DFT results

Within r2SCAN ΔSCF on r2SCAN+rVV10 geometries, a surface Co atom (bonded to 9 Co, and to Ge of the adsorbate; level with the adsorbate-free surface's top heavy atom) beside the adsorbed product of the step GeH4 → GeH3* + H* on clean Co(0001) (coverage 1.19 × 10¹⁴ cm⁻²) (remark: its lab check passed, but had no case like this; its calibration, in a metal, may not carry over; the product may have lower forms; about the mean of a spin-split line) is found to have a binding energy of the Co 2p3/2 photoemission line (zero at the Fermi level, calibrated using one measured line) of 778.32 eV.